Calculated properties

Within PBEsol, with the gap widened to HSE06's, gallium aluminum antimonide (GaAlSb2) (space group I-42d) (carriers: electrons) is found to have a high-frequency dielectric constant with the band gap corrected to the HSE06 value of 12.0 and a static relative permittivity εr with the bandgap opened to match HSE06 of 13.3. copper aluminum sulfide (space group Pna2_1) (carriers: electrons) was studied in PBEsol, with the gap widened to HSE06's, where its high-frequency dielectric constant with the band gap corrected to the HSE06 value equals 5.5 and its static relative permittivity εr with the bandgap opened to match HSE06 equals 7.5. BN (space group F-43m) (carriers: holes) was studied in PBEsol, with the gap widened to HSE06's, where its high-frequency dielectric constant with the band gap corrected to the HSE06 value equals 4.2 and its static relative permittivity εr with the bandgap opened to match HSE06 equals 6.5. Within PBEsol, with the gap widened to HSE06's, Zn2AsN3 (space group Cmc2_1) (carriers: electrons) is found to have a high-frequency dielectric constant with the band gap corrected to the HSE06 value of 5.3 and a static relative permittivity εr with the bandgap opened to match HSE06 of 10.4.